Calculated properties

Q: What does DFT-r2SCAN give for Ti interstitial at the Lomer dislocation in Si (Fd-3m) (Burgers vector 1/2⟨110⟩, line along ⟨110⟩, glide plane (001), core structure: 5/7 ring, one defect per 15.4 Å of line) (remark: this method missed its lab check; the clean core has a lower form, which was corrected for; the crystal between the cell's cores is strongly sheared)?
A: The binding energy to the dislocation (positive if they attract, charge +1) is 0.32 eV and the binding energy to the dislocation (positive if they attract, charge 0) is 0.74 eV.

Q: What does HSE06 on r2SCAN geometries give for substitutional P on the Ge site at the Lomer dislocation core in Ge (Fd-3m) (Burgers vector 1/2⟨110⟩, line along ⟨110⟩, glide plane (001), core structure: 5/7 ring, one defect per 16.1 Å of line) (remark: the same calculation in r2SCAN missed its lab check in Si; an electronic state is unsure; the crystal between the cell's cores is strongly sheared)?
A: The binding energy to the dislocation (positive if they attract, Fermi level 0.05 eV above the valence band) is 0.80 eV and the binding energy to the dislocation (positive if they attract, Fermi level 0.14 eV above the valence band) is 0.80 eV.

Task: estimate the r2SCAN on PBEsol geometries result for Si_Mo at the 1/2⟨111⟩ edge dislocation in Mo (Im-3m) (b = 1/2⟨111⟩, ξ ∥ ⟨112⟩, (110) glide plane, defect repeated periodically every 7.7 Å along the line) (remark: this method missed its lab check in other metals).
Answer: binding energy to the dislocation (positive if they attract) 1.14 eV

Q: What does DFT-r2SCAN give for arsenic replacing silicon at the carbon-core 90° Shockley partial basal dislocation in CSi (P6_3mc) (4H polytype, Burgers vector 1/3⟨1-100⟩, line along ⟨11-20⟩, glide plane (0001), core structure: glide set, with the double-period reconstruction, one defect per 12.3 Å of line) (remark: this method missed its lab check in Si)?
A: The binding energy to the dislocation (positive if they attract, charge +1) is 0.29 eV.

Task: estimate the RPBE on PBEsol geometries result for substitutional Ir on the Rh site at the 1/2⟨110⟩ 60° dislocation in Rh (Fm-3m) (b = 1/2⟨110⟩, ξ ∥ ⟨110⟩, (111) glide plane, defect repeated periodically every 8.0 Å along the line) (remark: the same calculation in r2SCAN missed its lab check in other metals).
Answer: binding energy to the dislocation (positive if they attract) 0.01 eV

Q: What does DFT-r2SCAN give for Si on Ga's site at the threading edge (a-type) dislocation in GaN (P63mc) (Burgers vector 1/3⟨11-20⟩, line along [0001], glide plane (1-100), core structure: 5/7 ring, one defect per 10.4 Å of line) (remark: this method missed its lab check in Si)?
A: The binding energy to the dislocation (positive if they attract, charge +1) is 0.91 eV.

Task: estimate the HSE06 on r2SCAN geometries result for C_As substitutional defect at a 90° Shockley partial with As core in AsGa (F-43m) (Burgers vector 1/6⟨112⟩, line along ⟨110⟩, glide plane (111), core structure: glide set, with the double-period reconstruction, one defect per 16.0 Å of line) (remark: the same calculation in r2SCAN missed its lab check in Si; includes the potential of a charged line, which depends on the cell).
Answer: binding energy to the dislocation (positive if they attract, charge -1) 0.86 eV

Task: estimate the RPBE on PBEsol geometries result for substitutional P on the Cu site at the 1/2⟨110⟩ 60° dislocation in Cu (Fm-3m) (b = 1/2⟨110⟩, ξ ∥ ⟨110⟩, (111) glide plane, defect repeated periodically every 7.6 Å along the line) (remark: the same calculation in r2SCAN missed its lab check).
Answer: binding energy to the dislocation (positive if they attract) 0.25 eV

Q: What does RPBE on PBEsol geometries give for interstitial hydrogen atom at the 1/2⟨111⟩ screw dislocation in W (Im-3m) (Burgers vector b = 1/2⟨111⟩, ξ = ⟨111⟩, linear defect density of 1 per 8.2 Å) (remark: the same calculation in r2SCAN missed its lab check)?
A: The binding energy to the dislocation (positive if they attract) is 0.46 eV.

Task: estimate the RPBE on PBEsol geometries result for Ru_Al at the 1/2⟨110⟩ edge dislocation in Al (Fm-3m) (b = 1/2⟨110⟩, ξ ∥ ⟨112⟩, (111) glide plane, defect repeated periodically every 9.8 Å along the line) (remark: the same calculation in r2SCAN missed its lab check).
Answer: binding energy to the dislocation (positive if they attract) 0.19 eV

Task: estimate the RPBE on PBEsol geometries result for Co replacing Ru at the 1/3⟨11-20⟩(0001) edge dislocation in Ru (P6_3/mmc) (b = 1/3⟨11-20⟩, line direction ⟨1-100⟩, slip plane (0001), one defect per 9.3 Å of dislocation line) (remark: the same calculation in r2SCAN missed its lab check in other metals).
Answer: binding energy to the dislocation (positive if they attract) 0.67 eV

Q: What does RPBE on PBEsol geometries give for Mg on Pd's site at the 1/2⟨110⟩ edge dislocation in Pd (Fm-3m) (Burgers vector 1/2⟨110⟩, line along ⟨112⟩, glide plane (111), one defect per 9.5 Å of line) (remark: the same calculation in r2SCAN missed its lab check)?
A: The binding energy to the dislocation (positive if they attract) is 0.08 eV.